With PBEsol, we obtain for a neutral gallium vacancy defect ($\mathrm{Vac_{Ga}}$) in tetragonal intermetallic Zr$_4$GaAl in P4/mcc (supercell of 24 atoms) an average DOS within approximately ±0.4 eV of the Fermi level of 1.109 states/eV per atom.

With r²SCAN+rVV10, we obtain for a sodium-for-tantalum substitution ($\mathrm{Na_{Ta}}$) (13-fold site) in tetragonal tantalum selenide (Ta$_2$Se) in P4/nmm (on 1 of 16 sublattice sites) an a-axis length of 3.385 Å, a c-axis length of 10.01 Å, a mean dopant–neighbour distance over the 13 closest atoms of 3.069 Å and a per-atom volume change ΔV/V$_0$ of 1.257 %.

Calculations on In substituting for Cu (site 1 of 2) in Sr2Cu3O5 in Cmmm (1 in 12) with HSE06 yield an average DOS within approximately ±0.4 eV of the Fermi level of 0.109 states/eV per atom.

Calculations on the (001) face of orthorhombic intermetallic Mg$_4$Sn$_3$ in Immm (11.3 Å thick film) with HSE06 (remark: doubtful: it includes the strain energy of another functional's geometry) yield a specific surface energy of 0.71 J m⁻².

With HSE06+D3, we obtain for a sheet of Zr3TiS8 in R-3m (1 layer) an average distance from each atom to its closest neighbor of 2.486 Å, a thickness d from the bottommost to the topmost atom of 2.924 Å and an a-axis length of 7.206 Å.

Calculations on the (010) face of orthorhombic strontium arsenide (Sr$_3$As$_2$) in Immm (11.9 Å thick film) with r2SCAN yield an EA of 2.60 eV.

With LDA, we obtain for the (001) surface of Ti2Ga in Cmcm (4.5 Å film) an electron work function of 4.49 eV.

With GW (G0W0@r²SCAN), we obtain for Li2SeO4 in P4122 a computed E$_{gap}$ of 4.81 eV.

Calculations on N substituting for C (next to 3 Ta and 3 V) in TiTa2VC3 in R3m (1 in 12) with PET-OMat-S (machine-learned potential) yield a substitution energy of -1.04 eV.

Calculations on a neutral calcium vacancy defect ($\mathrm{Vac_{Ca}}$) in tetragonal calcium iridium zinc germanide (Ca$_2$Ir$_4$ZnGe$_3$) in P$\bar{4}$m2 (30 atoms per supercell, pure elements as reference) with PBEsol yield a formation energy of 3.80 eV.

Calculations on tetragonal intermetallic ZrTiAg in P4/nmm with PBEsol yield an average DOS within approximately ±0.2 eV of the Fermi level of 0.815 states/eV per atom, a G$_H$ of 46.70 GPa, an E$_{VRH}$ of 123.9 GPa, a C$_{11}$ of 153.9 GPa, a C$_{12}$ of 106.5 GPa and a C$_{13}$ of 90.01 GPa.

Calculations on Cl substituting for O in cubic perovskite BaNbO3 in Pm-3m (1 in 24) with HSE06 yield a substitution energy of 4.73 eV.

With PET-OMAD-S+D3(BJ) (machine-learned potential), we obtain for a sheet of monoclinic Ga2 In2 Se3 Te1 in Pm (3-layer-thick film) an energy of cleavage of 0.45 J m⁻².

Experimentally, DyFeSi (P4/nmm) has a saturation moment per atom of 1.73 μB (PbFCl type). Calculations on tetragonal dysprosium iron silicide (DyFeSi) in P4/nmm with PBEsol yield a magnetic moment of 1.70 μ_B/atom.

Calculations on the (001) face of monazite-type PbSeO$_4$ (3.5 Å thick film) with rev-vdW-DF2 yield an EA of 3.51 eV.

Calculations on neutral interstitial fluorine ($\mathrm{F_{i}}$) in orthorhombic strontium lead fluoride (Sr$_5$Pb$_3$F) in Fmmm (36 atoms per supercell, pure elements as reference) with PBEsol yield a formation energy of -4.42 eV.